First-principles data

* the gas-phase oxidative addition Ni(PF3)3 + CH3CH2I → Ni(C2H5)I(PF3)3: r2SCAN-D4//ωB97X-D3(BJ) (remark: the same calculation in ωB97M-V missed its lab check on transition metals' reaction enthalpies; the path may end in a higher isomer of the product) reaction enthalpy at 298 K -74.8 kJ/mol
* protolytic ligand substitution of RuCl4(g) with HN(CH3)2(g) that produces Ru(N(CH3)2)Cl3(g) and releases HCl(g): r2SCAN-D4//ωB97X-D3(BJ) (remark: the same calculation in ωB97M-V missed its lab check on transition metals' reaction enthalpies; a ground state's spin is unsure) reaction enthalpy at 298 K -38.7 kJ/mol
* metathesis reaction WH3Cl3 + SiH4 → WH4Cl2 + SiH3Cl in the gas phase: PBE0-D3(BJ)//ωB97X-D3(BJ) (remark: not checked against measurements) reaction enthalpy at 298 K 23.4 kJ/mol
* oxidative addition Cu(acac)(g) + CH3OH(g) → CuH(CH3O)(acac)(g), acac: acetylacetonate: ωB97M-V//ωB97X-D3(BJ) (remark: this method missed its lab check on transition metals' reaction enthalpies; a species has a lower, rearranged form) reaction enthalpy at 298 K 111.7 kJ/mol, Gibbs energy of reaction at 100 °C and 1 bar 174.1 kJ/mol, Gibbs energy of reaction at 200 °C and 1 bar 191.2 kJ/mol, Gibbs energy of reaction at 300 °C and 1 bar 208.2 kJ/mol, Gibbs energy of reaction at 400 °C and 1 bar 225.1 kJ/mol
* gas-phase reaction between CrO2Cl2 and HI yielding the addition product CrO(OH)Cl2I: PBE0-D3(BJ)//ωB97X-D3(BJ) (remark: not checked against measurements; hybrids probably favor this open-shell state too much) reaction enthalpy at 298 K -50.5 kJ/mol
* gas-phase reaction Hf(CH3O)3Cp + SiH(OSiH3)3 → Hf(Si(OSiH3)3)(CH3O)3 + CpH, second reactant: a molecular model of a hydride; surface modeled: silica: r2SCAN-D4//ωB97X-D3(BJ) (remark: not checked against measurements) reaction enthalpy at 298 K 178.1 kJ/mol
* metathesis reaction AlHCl2 + BH3 → AlH2Cl + BH2Cl in the gas phase: PW6B95-D3(BJ)//ωB97X-D3(BJ) (remark: not checked against measurements) reaction enthalpy at 298 K 55.2 kJ/mol
* protolytic ligand substitution of NbBr5(g) with HN(CH3)2(g) that produces Nb(N(CH3)2)Br4(g) and releases HBr(g): r2SCAN-D4//ωB97X-D3(BJ) (remark: the same calculation in ωB97M-V missed its lab check on transition metals' reaction enthalpies) reaction enthalpy at 298 K -2.8 kJ/mol
* reaction of Ga(C2H5)(OH)2 with H2O to form Ga(OH)3 and C2H6 in the gas phase: PW6B95-D3(BJ)//ωB97X-D3(BJ) reaction enthalpy at 298 K -63.7 kJ/mol
* gas-phase ligand transfer Mo(allyl)Cp(CO)2 + SiCl4 → MoCpCl(CO)2 + SiCl3CH2CHCH2: r2SCAN-D4//ωB97X-D3(BJ) (remark: not checked against measurements) reaction enthalpy at 298 K 89.4 kJ/mol
* the gas-phase addition VOCl3 + SiH2Cl2 → V(SiH2ClO)Cl4: r2SCAN-D4//ωB97X-D3(BJ) (remark: not checked against measurements) reaction enthalpy at 298 K 46.4 kJ/mol
* abstraction SnCl2(g) + GeH3(g) → SnCl(g) + GeH3Cl(g): CCSD(T)//ωB97X-D3(BJ) reaction enthalpy at 298 K -10.1 kJ/mol